Calculated properties

monoclinic Ca$_4$SiBr$_4$ in No. 12 / r²SCAN+rVV10 / V$_{zz}$ at the Si nucleus 0.76 ×10²¹ V/m² / asymmetry parameter η of the Si EFG tensor 0.57
monoclinic Cs$_6$SI$_2$Cl$_2$ in No. 12 / r²SCAN+rVV10 / V$_{zz}$ at the S nucleus 0.71 ×10²¹ V/m² / asymmetry parameter η of the S EFG tensor 0.35 / absolute value of eQV_zz/h at the sulfur nucleus 1.19 MHz / max. NQR freq. (S) 0.607 MHz / V$_{zz}$ at the I nucleus -0.86 ×10²¹ V/m² / asymmetry parameter η of the I EFG tensor 0.42
tetragonal ordered Ni$_3$Sn$_{0.2}$Ge$_{0.8}$ in No. 123 / DFT (r2SCAN) / V$_{zz}$ at the Sn nucleus 2.19 ×10²¹ V/m² / asymmetry parameter η of the Sn EFG tensor 0.00
orthorhombic Fe$_4$NbB$_2$ in No. 65 / DFT (r2SCAN) / V$_{zz}$ at the Nb nucleus 4.69 ×10²¹ V/m² / asymmetry parameter η of the Nb EFG tensor 0.71 / absolute value of eQV_zz/h at the niobium nucleus 36.3 MHz / max. NQR freq. (Nb) 5.80 MHz / V$_{zz}$ at the B nucleus -0.50 ×10²¹ V/m² / asymmetry parameter η of the B EFG tensor 0.01
D019 trinickel aluminide / DFT (r2SCAN) / V$_{zz}$ at the Ni nucleus -2.50 ×10²¹ V/m² / asymmetry parameter η of the Ni EFG tensor 0.37 / absolute value of eQV_zz/h at the nickel nucleus 9.80 MHz / max. NQR freq. (Ni) 5.01 MHz / V$_{zz}$ at the Al nucleus -0.30 ×10²¹ V/m² / asymmetry parameter η of the Al EFG tensor 0.36
orthorhombic Ga$_5$In$_2$Ag$_4$ in No. 71 / DFT (r2SCAN) / V$_{zz}$ at the Ag nucleus 2.87 ×10²¹ V/m² / asymmetry parameter η of the Ag EFG tensor 0.11 / V$_{zz}$ at the In nucleus 3.79 ×10²¹ V/m² / asymmetry parameter η of the In EFG tensor 0.50 / absolute value of eQV_zz/h at the indium nucleus 70.8 MHz / max. NQR freq. (In) 11.6 MHz
monoclinic Au$_2$NiBa$_8$ in No. 12 / DFT (r2SCAN) / V$_{zz}$ at the Ni nucleus -2.29 ×10²¹ V/m² / asymmetry parameter η of the Ni EFG tensor 0.44 / absolute value of eQV_zz/h at the nickel nucleus 8.99 MHz / max. NQR freq. (Ni) 4.63 MHz
Rh2VAl in I4/mmm / DFT (r2SCAN) / V$_{zz}$ at the Rh nucleus 3.92 ×10²¹ V/m² / asymmetry parameter η of the Rh EFG tensor 0.00 / V$_{zz}$ at the V nucleus 5.13 ×10²¹ V/m² / asymmetry parameter η of the V EFG tensor 0.00 / absolute value of eQV_zz/h at the vanadium nucleus 6.45 MHz / max. NQR freq. (V) 1.38 MHz